Simulation summary

## V3Pd2 (space group I4/mmm, no. 139), Ti incorporated on the vanadium sublattice (13-fold site), 1/15 substitution
HSE results
ΔE_sub: -0.49 eV

## TiNi4Al5 (space group P4/mmm, no. 123), Ag incorporated on the Ni sublattice (site 2 of 2), 1/16 substitution
GGA-PBEsol results
ΔE_sub: 1.60 eV

## La2STe2 (space group Cmc21, no. 36), Sb incorporated on the Te sublattice (10-fold site), 1/12 substitution
r²SCAN+D3(BJ)-ATM results
remark: doubtful: it includes the strain energy of another functional's geometry
ΔE_sub: 2.08 eV

## Sn5Ge5Si2 (space group Pm, no. 6), C incorporated on the Ge sublattice (next to 2 Ge and 2 Sn), 1/10 substitution
mBEEF results
remark: doubtful: it includes the strain energy of another functional's geometry
ΔE_sub: 3.38 eV

## Ir5Rh3 (space group Cmmm, no. 65), Pt incorporated on the Rh sublattice (next to 10 Ir and 2 Rh), 1/12 substitution
r²SCAN+SOC results
remark: doubtful: it includes the strain energy of another functional's geometry
ΔE_sub: 0.34 eV

## BaAg2BSe4 (space group I-42m, no. 121), C incorporated on the B sublattice, 1/4 substitution
GGA-PBEsol results
ΔE_sub: 2.39 eV

## Ge2N2O (space group Cmc21, no. 36), Se incorporated on the N sublattice, 1/16 substitution
HSE results
remark: doubtful: it includes the strain energy of another functional's geometry
ΔE_sub: 3.68 eV

## ScZr3Ru4 (space group R-3m), Mg substituting for Sc, 1 in 4
GGA-PBEsol results
ΔE_sub: 1.12 eV